Relaxed structures from a DFT study of Ga on Mo's site at the 1/2⟨111⟩ 71° mixed dislocation in Mo (Im-3m)

They can include metastable forms and reference structures, such as a clean host or a free molecule. Learned potentials proposed many of the starting structures, and made any amorphous part.

The defect in the dipole's cell (GaMo608), relaxed in PBEsol with the first 426 atoms held:
609
Lattice="37.2058 0 -0.4518 1.2365 31.0146 0.4354 0 0 8.1315" pbc="T T T"
Mo 36.503 13.11 -0.17
Mo 32.739 15.192 -0.154
Mo 25.064 1.937 -0.149
Mo 32.927 1.933 -0.083
Mo 28.993 4.07 -0.117
Mo 36.82 4.25 -0.085
Mo 21.181 4.267 -0.144
Mo 25.13 6.333 -0.12
Mo 32.86 6.316 -0.112
Mo 17.371 6.608 -0.111
Mo 28.992 8.49 -0.117
Mo 36.648 8.634 -0.127
Mo 21.357 8.67 -0.1
Mo 32.789 10.741 -0.128
Mo 25.204 10.775 -0.101
Mo 28.992 12.929 -0.115
Mo 21.506 13.174 -0.055
Mo 25.257 15.262 -0.067
Mo 13.905 9.036 0.001
Mo 17.725 11.089 -0.047
Mo 21.602 17.72 0.013
Mo 25.364 19.785 -0.009
Mo 10.41 11.468 0.111
Mo 25.914 24.302 0.098
Mo 22.092 26.64 0.133
Mo 6.924 9.01 0.228
Mo 2.95 15.581 0.2
Mo 26.207 28.594 0.22
Mo 22.271 30.952 0.219
Mo 3.434 6.584 0.337
Mo 3.089 11.046 0.273
Mo 30.236 26.26 0.323
Mo 30.23 30.675 0.32
Mo 3.693 2.279 0.429
Mo 7.634 4.643 0.438
Mo 34.261 28.602 0.422
Mo 38.205 30.953 0.424
Mo 34.562 24.32 0.545
Mo 11.747 2.535 0.604
Mo 19.779 2.158 0.719
Mo 15.888 4.507 0.737
Mo 11.963 6.821 0.708
Mo 35.222 15.301 0.719
Mo 35.098 19.82 0.652
Mo 31.366 21.813 0.748
Mo 27.685 1.873 0.775
Mo 35.569 2.031 0.842
Mo 31.592 4.093 0.797
Mo 23.794 4.17 0.767
Mo 27.705 6.286 0.785
Mo 35.445 6.386 0.794
Mo 19.969 6.503 0.786
Mo 31.546 8.502 0.784
Mo 23.896 8.584 0.795
Mo 16.336 8.886 0.841
Mo 27.727 10.72 0.792
Mo 35.31 10.815 0.764
Mo 20.198 10.967 0.831
Mo 31.505 12.939 0.774
Mo 23.987 13.062 0.827
Mo 27.742 15.172 0.808
Mo 31.481 17.376 0.753
Mo 27.792 19.628 0.838
Mo 20.321 15.509 0.894
Mo 24.059 17.587 0.887
Mo 24.305 22.133 0.948
Mo 9.275 9.206 1.041
Mo 12.848 11.391 0.952
Mo 1.182 26.657 0.961
Mo 5.542 11.198 1.137
Mo 1.664 17.777 1.082
Mo 28.678 24.198 1.081
Mo 24.753 26.512 1.052
Mo 20.862 28.861 1.069
Mo 24.936 30.825 1.146
Mo 6.079 6.699 1.244
Mo 1.978 8.735 1.219
Mo 1.771 13.242 1.159
Mo 28.894 28.484 1.185
Mo 2.253 4.361 1.279
Mo 32.871 30.719 1.268
Mo 2.436 0.066 1.365
Mo 6.379 2.417 1.367
Mo 33.007 26.376 1.351
Mo 36.948 28.74 1.36
Mo 10.405 4.759 1.465
Mo 37.551 19.973 1.516
Mo 37.207 24.435 1.452
Mo 18.37 0.067 1.57
Mo 22.428 2.039 1.639
Mo 14.434 2.425 1.569
Mo 37.691 15.438 1.589
Mo 33.953 17.482 1.607
Mo 33.717 22.009 1.561
Mo 30.302 1.872 1.702
Mo 26.396 4.1 1.68
Mo 34.199 4.157 1.712
Mo 18.549 4.379 1.656
Mo 30.28 6.28 1.691
Mo 22.553 6.41 1.687
Mo 14.726 6.717 1.691
Mo 26.442 8.519 1.693
Mo 34.1 8.553 1.686
Mo 18.83 8.77 1.719
Mo 30.258 10.707 1.687
Mo 22.694 10.862 1.719
Mo 26.483 12.975 1.71
Mo 34.012 13.005 1.66
Mo 30.241 15.144 1.683
Mo 30.231 19.551 1.678
Mo 15.277 11.234 1.798
Mo 19.039 13.299 1.776
Mo 22.786 15.382 1.77
Mo 26.517 17.452 1.752
Mo 22.916 19.93 1.836
Mo 26.736 21.983 1.788
Mo 11.562 9.219 1.891
Mo 23.269 24.411 1.9
Mo 7.973 11.368 1.982
Mo 4.231 13.387 2.03
Mo 27.464 26.366 2.005
Mo 23.527 28.731 1.992
Mo 0.83 6.478 2.149
Mo 4.482 8.855 2.097
Mo 0.609 10.919 2.105
Mo 27.591 30.718 2.084
Mo 1.02 2.149 2.216
Mo 4.919 4.491 2.198
Mo 8.834 6.815 2.218
Mo 31.571 28.487 2.169
Mo 35.532 30.827 2.206
Mo 9.07 2.532 2.331
Mo 31.807 24.203 2.282
Mo 35.722 26.528 2.302
Mo 36.159 22.164 2.403
Mo 17.114 2.289 2.507
Mo 13.177 4.653 2.495
Mo 36.503 13.11 2.54
Mo 36.41 17.632 2.47
Mo 32.668 19.651 2.517
Mo 25.064 1.937 2.562
Mo 32.927 1.933 2.628
Mo 28.993 4.07 2.593
Mo 36.82 4.25 2.625
Mo 21.181 4.267 2.567
Mo 25.13 6.333 2.59
Mo 32.86 6.316 2.599
Mo 17.371 6.608 2.6
Mo 28.992 8.49 2.594
Mo 36.648 8.634 2.584
Mo 21.357 8.67 2.61
Mo 32.789 10.741 2.583
Mo 25.204 10.775 2.61
Mo 28.992 12.929 2.596
Mo 32.739 15.192 2.556
Mo 25.257 15.262 2.644
Mo 28.991 17.365 2.607
Mo 29.079 21.8 2.609
Mo 13.905 9.036 2.712
Mo 17.725 11.089 2.663
Mo 21.506 13.174 2.656
Mo 21.602 17.72 2.723
Mo 25.364 19.785 2.702
Mo 2.414 28.87 2.735
Mo 10.41 11.467 2.822
Mo 25.915 24.302 2.808
Mo 22.092 26.64 2.843
Mo 6.924 9.01 2.939
Mo 2.95 15.581 2.911
Mo 26.207 28.594 2.931
Mo 22.271 30.952 2.93
Mo 3.434 6.584 3.047
Mo 3.089 11.046 2.983
Mo 30.236 26.26 3.034
Mo 30.23 30.675 3.031
Mo 3.693 2.279 3.139
Mo 7.634 4.643 3.148
Mo 34.261 28.602 3.132
Mo 38.205 30.953 3.135
Mo 11.747 2.535 3.315
Mo 34.562 24.32 3.256
Mo 19.779 2.158 3.43
Mo 15.888 4.507 3.448
Mo 11.963 6.821 3.419
Mo 35.222 15.301 3.429
Mo 35.098 19.82 3.363
Mo 27.685 1.873 3.485
Mo 31.592 4.093 3.508
Mo 23.794 4.17 3.477
Mo 27.705 6.286 3.495
Mo 35.445 6.386 3.505
Mo 19.969 6.503 3.497
Mo 31.546 8.502 3.495
Mo 23.896 8.584 3.505
Mo 27.727 10.72 3.502
Mo 35.31 10.815 3.475
Mo 20.198 10.967 3.542
Mo 31.505 12.939 3.485
Mo 23.987 13.062 3.537
Mo 27.742 15.172 3.518
Mo 31.481 17.376 3.464
Mo 27.792 19.628 3.548
Mo 31.366 21.813 3.458
Mo 35.569 2.031 3.553
Mo 16.336 8.886 3.552
Mo 20.321 15.509 3.605
Mo 24.059 17.587 3.598
Mo 12.848 11.391 3.662
Mo 24.305 22.133 3.658
Mo 1.182 26.657 3.671
Mo 9.274 9.205 3.752
Mo 5.542 11.198 3.848
Mo 1.664 17.777 3.792
Mo 28.677 24.197 3.791
Mo 24.753 26.512 3.762
Mo 20.862 28.861 3.78
Mo 1.978 8.735 3.929
Mo 1.771 13.242 3.869
Mo 28.894 28.484 3.895
Mo 24.936 30.825 3.857
Mo 2.253 4.361 3.99
Mo 6.079 6.699 3.954
Mo 32.871 30.719 3.978
Mo 2.436 0.066 4.075
Mo 6.379 2.417 4.078
Mo 33.007 26.376 4.062
Mo 36.948 28.74 4.071
Mo 10.405 4.759 4.176
Mo 37.551 19.973 4.227
Mo 37.207 24.435 4.163
Mo 18.37 0.067 4.28
Mo 22.428 2.039 4.349
Mo 14.434 2.425 4.279
Mo 37.691 15.438 4.299
Mo 33.953 17.482 4.318
Mo 33.717 22.009 4.271
Mo 30.302 1.872 4.413
Mo 26.396 4.1 4.39
Mo 34.199 4.157 4.423
Mo 18.549 4.379 4.367
Mo 30.28 6.28 4.402
Mo 22.553 6.41 4.398
Mo 14.726 6.717 4.402
Mo 26.442 8.519 4.404
Mo 34.1 8.553 4.396
Mo 18.83 8.77 4.429
Mo 30.258 10.707 4.397
Mo 22.694 10.862 4.429
Mo 26.483 12.975 4.42
Mo 34.012 13.005 4.37
Mo 30.241 15.144 4.393
Mo 30.231 19.551 4.388
Mo 15.277 11.234 4.509
Mo 19.039 13.299 4.487
Mo 22.786 15.382 4.48
Mo 26.517 17.452 4.462
Mo 22.916 19.93 4.547
Mo 26.736 21.983 4.498
Mo 11.562 9.219 4.602
Mo 23.269 24.411 4.61
Mo 7.973 11.368 4.693
Mo 4.231 13.387 4.741
Mo 27.464 26.366 4.715
Mo 23.527 28.731 4.703
Mo 4.482 8.855 4.808
Mo 0.609 10.919 4.816
Mo 27.591 30.718 4.794
Mo 1.02 2.149 4.926
Mo 4.919 4.491 4.909
Mo 0.83 6.478 4.86
Mo 8.834 6.815 4.928
Mo 31.571 28.487 4.879
Mo 35.532 30.827 4.917
Mo 9.07 2.532 5.041
Mo 31.806 24.204 4.992
Mo 35.722 26.528 5.012
Mo 36.159 22.164 5.113
Mo 17.114 2.289 5.218
Mo 13.177 4.653 5.205
Mo 36.41 17.632 5.18
Mo 32.668 19.651 5.228
Mo 25.064 1.937 5.272
Mo 32.927 1.933 5.338
Mo 28.993 4.07 5.304
Mo 36.82 4.25 5.336
Mo 21.181 4.267 5.277
Mo 25.13 6.333 5.301
Mo 32.86 6.316 5.309
Mo 17.371 6.608 5.31
Mo 28.992 8.49 5.304
Mo 36.648 8.634 5.294
Mo 21.357 8.67 5.321
Mo 32.788 10.741 5.293
Mo 25.204 10.775 5.32
Mo 28.992 12.929 5.307
Mo 36.503 13.11 5.251
Mo 32.739 15.192 5.267
Mo 28.991 17.365 5.318
Mo 29.079 21.8 5.319
Mo 13.905 9.036 5.422
Mo 17.725 11.089 5.374
Mo 21.506 13.174 5.366
Mo 25.257 15.262 5.354
Mo 21.602 17.721 5.434
Mo 25.364 19.785 5.412
Mo 2.414 28.87 5.445
Mo 10.41 11.467 5.532
Mo 25.914 24.302 5.519
Mo 6.924 9.01 5.649
Mo 2.95 15.581 5.621
Mo 22.092 26.64 5.554
Mo 26.207 28.594 5.641
Mo 22.271 30.952 5.64
Mo 3.089 11.046 5.694
Mo 30.235 26.26 5.744
Mo 30.23 30.675 5.741
Mo 3.693 2.279 5.85
Mo 3.434 6.584 5.758
Mo 34.261 28.602 5.843
Mo 38.205 30.953 5.845
Mo 7.634 4.642 5.859
Mo 11.747 2.535 6.025
Mo 34.561 24.32 5.966
Mo 19.779 2.158 6.14
Mo 11.963 6.821 6.129
Mo 35.222 15.301 6.14
Mo 35.098 19.82 6.073
Mo 27.685 1.873 6.196
Mo 31.592 4.093 6.218
Mo 23.794 4.17 6.188
Mo 15.888 4.507 6.158
Mo 27.705 6.286 6.206
Mo 35.445 6.386 6.215
Mo 19.969 6.503 6.207
Mo 31.546 8.502 6.205
Mo 23.896 8.584 6.216
Mo 27.727 10.72 6.213
Mo 35.31 10.815 6.185
Mo 31.505 12.939 6.195
Mo 23.987 13.062 6.248
Mo 27.742 15.172 6.229
Mo 31.481 17.376 6.174
Mo 31.366 21.813 6.169
Mo 35.569 2.031 6.263
Mo 16.336 8.886 6.262
Mo 20.198 10.967 6.252
Mo 20.321 15.509 6.315
Mo 24.059 17.587 6.308
Mo 27.792 19.628 6.259
Mo 12.848 11.39 6.373
Mo 24.305 22.133 6.369
Mo 1.182 26.657 6.382
Mo 9.274 9.206 6.463
Mo 1.664 17.777 6.503
Mo 28.677 24.197 6.502
Mo 24.753 26.512 6.473
Mo 20.862 28.861 6.49
Mo 1.978 8.735 6.64
Mo 5.542 11.198 6.558
Mo 1.771 13.242 6.58
Mo 28.894 28.484 6.606
Mo 24.936 30.826 6.567
Mo 2.253 4.361 6.7
Mo 6.079 6.699 6.665
Mo 32.871 30.719 6.689
Mo 2.436 0.066 6.786
Mo 6.379 2.417 6.789
Mo 33.007 26.376 6.772
Mo 36.948 28.74 6.781
Mo 10.405 4.758 6.887
Mo 37.551 19.973 6.937
Mo 37.207 24.435 6.873
Mo 18.37 0.067 6.991
Mo 14.434 2.425 6.99
Mo 37.691 15.438 7.009
Mo 33.953 17.482 7.028
Mo 33.717 22.009 6.981
Mo 30.302 1.872 7.124
Mo 22.428 2.039 7.06
Mo 26.396 4.1 7.101
Mo 34.199 4.157 7.134
Mo 18.549 4.379 7.078
Mo 30.28 6.28 7.113
Mo 22.553 6.41 7.109
Mo 14.726 6.717 7.113
Mo 26.442 8.519 7.115
Mo 34.1 8.553 7.107
Mo 18.83 8.77 7.14
Mo 30.258 10.707 7.108
Mo 22.694 10.862 7.14
Mo 26.483 12.975 7.131
Mo 34.012 13.005 7.081
Mo 30.241 15.144 7.104
Mo 30.231 19.551 7.098
Mo 15.277 11.234 7.22
Mo 19.039 13.299 7.198
Mo 22.786 15.382 7.191
Mo 26.517 17.452 7.172
Mo 26.736 21.983 7.208
Mo 11.562 9.219 7.313
Mo 22.916 19.93 7.257
Mo 23.269 24.411 7.32
Mo 7.973 11.368 7.404
Mo 27.464 26.366 7.425
Mo 23.527 28.731 7.413
Mo 4.482 8.855 7.519
Mo 0.609 10.919 7.527
Mo 4.231 13.387 7.452
Mo 27.591 30.718 7.504
Mo 1.02 2.149 7.637
Mo 4.919 4.491 7.62
Mo 0.83 6.478 7.571
Mo 8.834 6.815 7.639
Mo 31.571 28.487 7.589
Mo 35.532 30.827 7.627
Mo 31.807 24.204 7.702
Mo 35.722 26.528 7.722
Mo 9.07 2.532 7.752
Mo 36.159 22.164 7.823
Mo 17.114 2.289 7.929
Mo 13.177 4.653 7.916
Mo 36.41 17.632 7.89
Mo 32.668 19.651 7.938
Mo 28.991 17.365 8.028
Mo 29.078 21.8 8.029
Mo 2.414 28.87 8.156
Mo 14.124 13.567 0.037
Mo 17.855 15.637 0.018
Mo 10.4 15.876 0.106
Mo 21.809 22.249 0.071
Mo 6.689 13.538 0.183
Mo 7.77 0.299 0.522
Mo 15.707 0.195 0.643
Mo 16.582 13.431 0.902
Mo 5.073 28.986 0.947
Mo 9.16 13.643 1.036
Mo 12.899 15.849 0.98
Mo 16.653 17.958 0.962
Mo 9.137 18.079 1.012
Mo 20.442 20.052 0.958
Mo 5.334 20.206 1.023
Mo 12.926 20.274 0.984
Mo 1.455 22.284 1.022
Mo 16.746 22.434 0.991
Mo 9.068 22.514 0.99
Mo 20.671 24.515 1.003
Mo 5.199 24.631 0.994
Mo 12.95 24.754 0.989
Mo 16.844 26.847 1.021
Mo 9.05 26.925 0.988
Mo 12.956 29.141 1.013
Mo 5.419 15.718 1.071
Mo 10.411 0.343 1.468
Mo 19.135 17.845 1.843
Mo 11.65 13.654 1.892
Mo 7.904 15.829 1.944
Mo 15.383 15.76 1.854
Mo 11.65 18.086 1.903
Mo 15.44 20.241 1.89
Mo 7.85 20.275 1.916
Mo 19.28 22.349 1.89
Mo 3.998 22.385 1.914
Ga 11.649 22.529 1.905
Mo 7.778 24.704 1.899
Mo 15.514 24.687 1.908
Mo 3.822 26.768 1.873
Mo 19.459 26.752 1.932
Mo 11.649 26.951 1.905
Mo 7.717 29.083 1.873
Mo 15.575 29.079 1.934
Mo 4.139 17.909 1.959
Mo 5.108 0.193 2.293
Mo 13.05 0.3 2.415
Mo 14.124 13.568 2.747
Mo 17.855 15.637 2.728
Mo 10.4 15.877 2.817
Mo 6.632 18.016 2.839
Mo 14.159 18.042 2.791
Mo 2.827 20.101 2.845
Mo 17.945 20.159 2.781
Mo 10.372 20.287 2.826
Mo 21.813 22.249 2.781
Mo 6.541 22.464 2.815
Mo 14.227 22.496 2.819
Mo 2.606 24.541 2.801
Mo 18.086 24.608 2.812
Mo 10.346 24.76 2.82
Mo 6.446 26.86 2.787
Mo 14.244 26.917 2.821
Mo 10.34 29.143 2.796
Mo 6.687 13.534 2.893
Mo 18.212 28.979 2.859
Mo 7.77 0.3 3.232
Mo 15.704 0.192 3.352
Mo 16.581 13.433 3.611
Mo 9.16 13.642 3.746
Mo 12.899 15.847 3.691
Mo 16.653 17.957 3.673
Mo 9.136 18.08 3.725
Mo 20.444 20.052 3.668
Mo 5.333 20.205 3.735
Mo 12.899 20.324 3.69
Mo 1.459 22.283 3.731
Mo 16.745 22.435 3.705
Mo 9.128 22.516 3.695
Mo 20.672 24.515 3.713
Mo 5.199 24.631 3.705
Mo 12.919 24.702 3.694
Mo 16.845 26.848 3.731
Mo 9.051 26.925 3.702
Mo 5.072 28.987 3.657
Mo 12.956 29.143 3.723
Mo 5.419 15.718 3.781
Mo 10.41 0.342 4.179
Mo 11.649 13.655 4.604
Mo 15.384 15.757 4.566
Mo 19.134 17.846 4.555
Mo 11.652 18.089 4.616
Mo 15.436 20.241 4.602
Mo 7.851 20.277 4.629
Mo 19.287 22.349 4.602
Mo 3.995 22.385 4.625
Mo 11.649 22.527 4.646
Mo 7.78 24.7 4.612
Mo 15.512 24.686 4.621
Mo 3.824 26.768 4.585
Mo 19.459 26.751 4.643
Mo 11.65 26.948 4.617
Mo 7.713 29.088 4.585
Mo 15.576 29.08 4.646
Mo 7.901 15.824 4.656
Mo 4.14 17.909 4.67
Mo 5.111 0.19 5.003
Mo 13.05 0.303 5.124
Mo 17.857 15.636 5.438
Mo 14.124 13.565 5.457
Mo 10.398 15.877 5.525
Mo 6.633 18.016 5.548
Mo 14.152 18.055 5.495
Mo 17.947 20.161 5.489
Mo 10.381 20.306 5.526
Mo 21.809 22.249 5.491
Mo 6.556 22.465 5.518
Mo 14.205 22.498 5.519
Mo 2.603 24.542 5.51
Mo 18.085 24.606 5.52
Mo 10.358 24.742 5.522
Mo 6.446 26.862 5.495
Mo 14.237 26.906 5.523
Mo 10.339 29.143 5.505
Mo 6.689 13.537 5.603
Mo 2.825 20.099 5.554
Mo 18.215 28.98 5.568
Mo 7.77 0.302 5.944
Mo 15.704 0.192 6.064
Mo 16.581 13.433 6.323
Mo 12.9 15.85 6.404
Mo 16.65 17.958 6.384
Mo 9.143 18.091 6.44
Mo 20.444 20.05 6.381
Mo 5.333 20.208 6.447
Mo 12.916 20.293 6.415
Mo 1.459 22.284 6.443
Mo 16.732 22.434 6.42
Mo 9.09 22.515 6.421
Mo 20.674 24.517 6.426
Mo 5.2 24.63 6.417
Mo 12.939 24.736 6.419
Mo 16.843 26.849 6.444
Mo 9.057 26.914 6.417
Mo 5.07 28.987 6.369
Mo 12.956 29.141 6.435
Mo 9.16 13.64 6.459
Mo 5.417 15.717 6.493
Mo 10.412 0.342 6.889
Mo 11.65 13.655 7.312
Mo 15.385 15.755 7.274
Mo 19.134 17.845 7.264
Mo 11.648 18.089 7.322
Mo 15.439 20.243 7.308
Mo 7.853 20.275 7.335
Mo 19.283 22.35 7.31
Mo 3.991 22.385 7.333
Mo 11.649 22.529 7.295
Mo 7.78 24.703 7.318
Mo 15.513 24.684 7.327
Mo 3.823 26.767 7.294
Mo 11.647 26.949 7.324
Mo 7.716 29.085 7.293
Mo 7.903 15.827 7.364
Mo 4.14 17.91 7.379
Mo 19.458 26.751 7.352
Mo 15.579 29.084 7.354
Mo 5.11 0.191 7.715
Mo 13.05 0.301 7.836
Mo 14.158 18.045 8.211
Mo 17.946 20.158 8.201
Mo 6.542 22.466 8.234
Mo 14.166 22.499 8.245
Mo 2.605 24.54 8.223
Mo 18.086 24.608 8.232
Mo 10.377 24.71 8.246
Mo 6.444 26.861 8.207
Mo 14.244 26.918 8.238
Mo 10.34 29.144 8.217
Mo 6.631 18.015 8.26
Mo 2.826 20.1 8.267
Mo 10.399 20.339 8.251
Mo 18.213 28.98 8.28
